We ran HSE06 on La₃BiO₃ (space group P4₂/mnm) and found that its theoretical least direct gap is 1.01 eV.
We ran HSE06 on NaBaGeTaO₆ (space group F-43m) and found that its theoretical least direct gap is 5.30 eV, its density is 7.14 g/cm³ and its energy above competing phases is 101 meV/atom.
We ran HSE06 on Ba₅Ag₂(TeO₆)(PO₄)₂ (space group R-3m) and found that its theoretical least direct gap is 3.50 eV and its theoretical band gap with spin-orbit coupling is 3.45 eV.
We ran HSE06 on rhombohedral arsenic tritelluride and found that its theoretical least direct gap is 0.60 eV. In the lab, As2Te3 (monoclinic, C2/m) shows a band gap of 1.0 eV (0 K).
We ran r2SCAN+U+rVV10 on Na₂Co₅O₁₀ (space group P-1) and found that its theoretical least direct gap is 1.57 eV.
We ran r2SCANh on HgBe₃Te₄ (space group P-43m) and found that its theoretical least direct gap is 1.77 eV, its density is 6.02 g/cm³ and its energy above competing phases is 60 meV/atom.
We ran r2SCAN+rVV10 on KAlTeSe (space group C2/c) and found that its theoretical least direct gap is 1.71 eV.
When Sr₆Mg₂Sb₂Te₅ (space group P-3m1) is calculated with HSE06, the theoretical least direct gap is 2.54 eV and the theoretical band gap with spin-orbit coupling is 1.60 eV.
We ran HSE06 on Lu2BeO4 (space group Pnma) and found that its theoretical least direct gap is 5.64 eV.
We ran SCAN on rock-salt barium monoxide and found that its theoretical least direct gap is 2.35 eV. Experimentally, it has a smallest direct gap of 3.98 eV (NaCl type, single crystal, 2 K, direct gap at X point).
When Li2CaZrF8 (space group I-4) is calculated with HSEsol, the theoretical least direct gap is 8.75 eV, the density is 3.67 g/cm³ and the energy above competing phases is -18 meV/atom.
When CsGe (space group P-43n) is calculated with HSE06, the theoretical least direct gap is 1.95 eV and the theoretical band gap with spin-orbit coupling is 1.94 eV.
When Mg₂ScAlO₅ (space group Cmcm) is calculated with HSE06, the theoretical least direct gap is 5.92 eV.
When Mg3Sb2O8 (space group I-42d) is calculated with r2SCAN, the theoretical least direct gap is 2.94 eV.
When Al₂PuN₃ (space group Cmc2₁) is calculated with HSE06, the theoretical least direct gap is 1.71 eV.
When MoSi₂N₄ (space group P6₃/mmc) is calculated with HSE06, the theoretical least direct gap is 2.60 eV and the theoretical band gap with spin-orbit coupling is 2.24 eV. Experimentally, MoSi2N4 (P-6m2) has a band gap of 1.94 eV (film, 2D layer grown by CVD).
We ran HSE06 on ordered CdGe₀.₅Si₀.₅P₂ (space group I-4) and found that its theoretical least direct gap is 2.09 eV, its theoretical band gap with spin-orbit coupling is 2.08 eV, its density is 4.27 g/cm³ and its energy above competing phases is 0 meV/atom.
We ran HSE06 on NaBiTiO₄ (space group P2₁/c) and found that its theoretical least direct gap is 3.94 eV.
When SrCu7Mn4AlGe3Se16 (space group P1) is calculated with HSE06, the theoretical least direct gap is 1.38 eV, the density is 4.95 g/cm³ and the energy above competing phases is 45 meV/atom.
We ran HSE06 on K3Sc3PoSe5 (space group Cm) and found that its theoretical least direct gap is 2.71 eV and its theoretical band gap with spin-orbit coupling is 1.67 eV.
When ZnAl6As4Se4 (space group P-421m) is calculated with HSE06, the theoretical least direct gap is 2.36 eV.
When Sr9O6N2 (space group P-31m) is calculated with HSE06, the theoretical least direct gap is 1.30 eV, the theoretical band gap with spin-orbit coupling is 1.05 eV, the density is 4.66 g/cm³ and the energy above competing phases is 61 meV/atom.
When Ca₂GaAlO₅ (space group Pnma) is calculated with HSE06, the theoretical least direct gap is 4.56 eV, the density is 4.02 g/cm³ and the energy above competing phases is 29 meV/atom.
When K₂Ba₅Mg₄Mn₈As₁₂ (space group I4/mmm) is calculated with HSE06, the theoretical least direct gap is 1.10 eV.